First-principles data

formula; theory; remark; result
gas-phase ion-pair formation e⁻ + SeMe(SiH3) → Se(SiH3)⁻ + CH3⁺ + e⁻; PBE0-D3(BJ)//ωB97X-D3(BJ); not checked against measurements; 0 K thermochemical threshold energy 10.01 eV
B19 IrW; PBEsol; not checked against measurements; "electron-phonon coupling constant λ 0.427; transport electron-phonon coupling constant λtr along a 0.432; λtr along the b axis 0.456; transport electron-phonon coupling strength λtr for current along c 0.367; logarithmic mean phonon energy, ω_log 17.6 meV"